First-principles data

NbW2 (P-3m1, no. 164) by r2SCAN+SOC => density of states N(E) averaged over approximately EF ± 0.2 eV 0.414 states/eV per atom, mean Fermi velocity ⟨vF⟩ 7.805 10⁵ m/s
SrPd2InSi (P4/nmm, no. 129) by rev-vdW-DF2 => density of states N(E) averaged over approximately EF ± 0.2 eV 0.571 states/eV per atom
Zn2Al3 (P-3m1) by r2SCAN meta-GGA => density of states N(E) averaged over approximately EF ± 0.2 eV 0.338 states/eV per atom
Ni2Zn2Ge, (10-10) slab, ca. 14 Å thick, in the ordered crystal's own setting, outermost Ni sites occupied by Co by HSE06 hybrid DFT => density of states N(E) averaged over approximately EF ± 0.2 eV 0.323 states/eV per atom, DOS spin polarization near EF 4.35 %, largest atomic spin magnetic moment 1.819 μ_B
(010) Ca6Pt5Ag surface (Cmmm, no. 65), thickness t = 14.6 Å by r2SCAN meta-GGA => density of states N(E) averaged over approximately EF ± 0.2 eV 0.178 states/eV per atom
(110) Nb5Te4 surface (I4/m, no. 87), thickness t = 7.3 Å by GGA-PBEsol => density of states N(E) averaged over approximately EF ± 0.2 eV 0.794 states/eV per atom
(100) La5InSe4 surface (I4/m, no. 87), thickness t = 9.7 Å by r2SCAN meta-GGA => density of states N(E) averaged over approximately EF ± 0.2 eV 0.549 states/eV per atom
Sc6IrAs2 (P-62m), (10-10) surface, 6.3 Å film by r2SCAN meta-GGA => density of states N(E) averaged over approximately EF ± 0.2 eV 0.924 states/eV per atom
AuCu8 (I4/mmm, no. 139) by MS-B86bl => density of states N(E) averaged over approximately EF ± 0.2 eV 0.293 states/eV per atom
(010) Pd4BiAs3 surface (Imm2, no. 44), thickness t = 18.0 Å by GGA-PBEsol => density of states N(E) averaged over approximately EF ± 0.2 eV 0.493 states/eV per atom
(110) TiMo2 surface (I4/mmm, no. 139), thickness t = 8.8 Å by r2SCAN meta-GGA => density of states N(E) averaged over approximately EF ± 0.2 eV 0.866 states/eV per atom
MoMn2Al, (110) slab, approx. thickness 8 Å, In instead of the outermost Al by GGA-PBEsol => density of states N(E) averaged over approximately EF ± 0.2 eV 0.805 states/eV per atom, DOS spin polarization near EF -34.03 %, largest atomic spin magnetic moment 1.907 μ_B
Lu2SnCl2 (P-3m1, no. 164) by LDA (VWN)+SOC => density of states N(E) averaged over approximately EF ± 0.2 eV 0.222 states/eV per atom
Ba2SrFeO6 (I4/m, no. 87) by GGA-PBEsol => density of states N(E) averaged over approximately EF ± 0.2 eV 0.469 states/eV per atom, DOS spin polarization near EF -95.72 %, largest atomic spin magnetic moment 2.236 μ_B
(001) FePd2Ni6 surface (C2/m, no. 12), thickness t = 10.8 Å by HSE06 hybrid DFT (remark: doubtful: the run may have ended in a false, metastable or unconverged electronic or spin state) => density of states N(E) averaged over approximately EF ± 0.2 eV 0.261 states/eV per atom, DOS spin polarization near EF -21.19 %, largest atomic spin magnetic moment 3.563 μ_B
(001) Ta8Pt surface (Fmmm, no. 69), thickness t = 6.8 Å by v2-sregTM => density of states N(E) averaged over approximately EF ± 0.2 eV 1.425 states/eV per atom
(110) VNi5 surface (C2/m, no. 12), thickness t = 9.4 Å by HISS => density of states N(E) averaged over approximately EF ± 0.2 eV 0.465 states/eV per atom
(101) Ag3Cu7 surface (P4/mmm, no. 123), thickness t = 5.6 Å by GGA-PBEsol (remark: doubtful) => density of states N(E) averaged over approximately EF ± 0.2 eV 0.354 states/eV per atom
Ca2LaZn2Ga2 (R-3m, no. 166) by vdW-DF-cx => density of states N(E) averaged over approximately EF ± 0.2 eV 0.508 states/eV per atom
(110) Ba2Cd surface (I4/mmm, no. 139), thickness t = 17.8 Å by HSE06 hybrid DFT => density of states N(E) averaged over approximately EF ± 0.2 eV 0.917 states/eV per atom
(0001) MgIn6Sn2 surface (P-3m1, no. 164), thickness t = 9.9 Å by LDA (VWN) (remark: doubtful) => density of states N(E) averaged over approximately EF ± 0.2 eV 0.667 states/eV per atom
TiNbSi4 (C2/m), (110) surface, 10.2 Å film by r2SCAN meta-GGA => density of states N(E) averaged over approximately EF ± 0.2 eV 0.406 states/eV per atom
(100) Fe5B2 surface (Cmmm, no. 65), thickness t = 4.3 Å by GGA-PBEsol => density of states N(E) averaged over approximately EF ± 0.2 eV 1.028 states/eV per atom, DOS spin polarization near EF -52.23 %, largest atomic spin magnetic moment 2.909 μ_B
(11-20) Pd3Au2In2Sn surface (R3m, no. 160), thickness t = 4.4 Å by GGA-PBEsol (remark: doubtful) => density of states N(E) averaged over approximately EF ± 0.2 eV 0.587 states/eV per atom